We ran PBEsol on Au3CuIn in P3m1 and found that its DOS near E_F (about ±0.4 eV) is 0.340 states/eV per atom.